AgSbGa2S5, sheet, -1% biaxial strain in its plane
functional: r2SCAN
remark: doubtful
work function: 3.8 eV

VF3, free-standing 2D crystal
functional: PBEsol
work function: 5.7 eV

TaS2, free-standing 2D crystal
functional: r2SCAN
work function: 6.1 eV

Hg3Ga3Se4Te2, sheet
functional: PBEsol
remark: doubtful
work function: 5.0 eV

WReSeS3, sheet, -2% uniaxial strain along a shortest lattice vector
functional: TASK
remark: doubtful
work function: 4.1 eV

Ga3Na3Se4Te2, free-standing 2D crystal
functional: r2SCAN
remark: doubtful
work function: 5.5 eV

WTaS2Se2, free-standing 2D crystal
functional: MVS
remark: doubtful
work function: 6.0 eV

WSO6, free-standing 2D crystal
functional: LDA+U
remark: doubtful
work function: 9.4 eV